Within HSE06-D3(BJ)//r²SCAN+rVV10, the reaction O-[C4H12NSi]* + AlMe3 → O-AlMe2* + [C4H12NSi]Me (AlMe3 = trimethylaluminium) at a full inhibitor layer of bis(dimethylamino)dimethylsilane (bound by SiMe2(NMe2)2 + H* → SiC4H12N* + C2H7N; 2.1 per nm²), less one molecule per cell, on amorphous SiO2 with 4.1 OH per nm² (1.45 nm² cell) (remark: not checked against measurements; one patch of a glass that a learned potential made; the reference layer relaxed to a lower form; the slab has a lower form) is found to have an energy of the transition state with respect to the separated reactants of 0.98 eV, an activation energy Ea referenced to the adsorbed state of 2.14 eV, a reaction energy with the products still adsorbed, referenced to the separated reactants of -0.85 eV and a reaction energy between isolated reactants and isolated products of 0.20 eV. Within ωB97M-V//r²SCAN+rVV10, the reaction N-H* + Ru(EtCp)2 → N-Ru(EtCp)* + EtCpH (Ru(EtCp)2 = bis(ethylcyclopentadienyl)ruthenium) at a full inhibitor layer of pivalic acid (bound by tBuCOOH + NH2* → C5H9O2* + NH3; 3.4 per nm²) on a-Si₃N₄ surface bearing 4.3 NH₂ groups and 4.3 NH groups per nm² (1.16 nm² periodic slab model) (remark: not checked against measurements; a structure isn't fully relaxed; from a constrained structure, not a true saddle; its edge-sharing tetrahedra may be unusually reactive; one patch of a glass that a learned potential made; the slab has a lower form) is found to have an energy of the transition state with respect to the separated reactants of 9.31 eV, an activation energy Ea referenced to the adsorbed state of 10.04 eV and an ETS(inhibited) − ETS(uninhibited), each at its best site of 7.32 eV.